PBEsol predicts that the (110) facet of MoW2Nb2 in Fmm2 (7.8 Å thin film) has a work function φ of 4.10 eV.
PBEsol predicts that the (101) facet of Sn3Y5 in I4/mcm (8.1 Å thin film) has a work function φ of 3.39 eV.
PBEsol predicts that the (11-20) surface of NiPt in P3m1 (4.0 Å film) has a work function φ of 5.02 eV.
LDA predicts that a (11-20) surface slab of PtY2Te (thickness: approx. 10 Å, indexing: ordered cell, substitution: Ir for outermost Pt) has a work function φ of 3.52 eV.
N12 gives the (010) facet of Al5GaLa2 in Amm2 (9.9 Å thin film) a work function φ of 3.21 eV.
PBEsol gives the (100) facet of V2Ta3C5 in C2/m (4.4 Å thin film) a work function φ of 4.33 eV.
TM predicts that the (11-20) facet of IrB3 in P6_3/mmc (5.8 Å thin film) has a work function φ of 5.45 eV.
HISS+SOC gives a neutral missing W atom (next to 4 S and 2 Te) in a sheet of W2NbS5Te (27 atoms/cell) (remark: doubtful) a work function φ of 5.46 eV.
rev-vdW-DF2 gives a (100) surface slab of GaInPd2Ca (thickness: approx. 9 Å, indexing: ordered cell, substitution: Al for outermost Ga) a work function φ of 4.04 eV.
r2SCAN gives the (11-20) facet of Ga2Cu3NiHf2 in P3m1 (4.1 Å thin film) a work function φ of 4.33 eV.
r2SCAN predicts that the (11-20) facet of Cu3Ir in R-3m (7.8 Å thin film) has a work function φ of 4.47 eV.
HSE06 predicts that the (110) facet of Au3Ca2Sr in P4/mmm (10.3 Å thin film) has a work function φ of 2.66 eV.
PBEsol predicts that a (100) surface slab of zirconium monosulfide (ZrS) (thickness ~9 Å, Te replacing the outermost S atoms) has a work function φ of 3.95 eV.
PBEsol predicts that a (11-20) surface slab of AuBa3 (thickness ~14 Å, Ag replacing the outermost Au atoms) has a work function φ of 2.52 eV.
LDA predicts that the (001) facet of CuTiB in Cmcm (6.0 Å thin film) has a work function φ of 4.37 eV.
r2SCAN predicts that the (11-20) surface of AgCu3 in R-3m (6.6 Å film) has a work function φ of 4.26 eV.
vdW-DF gives the (001) facet of gallium monoxide (GaO) in P4_12_12 (11.2 Å thin film) a work function φ of 5.26 eV.
PBEsol gives the (100) facet of HfGeS in P4/nmm (3.6 Å thin film) a work function φ of 4.58 eV.
r2SCAN predicts that the (111) facet of Ru6Hf2C in Fm-3m (4.6 Å thin film) has a work function φ of 4.68 eV.
PBEsol predicts that the (110) facet of W3Nb5 in P4/mmm (4.5 Å thin film) has a work function φ of 4.54 eV.
optB88-vdW gives the (001) facet of TaHfGe in P4/nmm (22.2 Å thin film) a work function φ of 3.25 eV.
HSE06 gives the (11-20) facet of Y4SeS2 in R-3m (7.7 Å thin film) a work function φ of 2.75 eV.
HSE06 gives the (101) facet of CoFe2B2 in P4/mbm (5.0 Å thin film) (remark: doubtful) a work function φ of 4.33 eV.
r2SCAN gives the (100) facet of WTi2Ge2 in P4/mbm (13.2 Å thin film) a work function φ of 4.32 eV.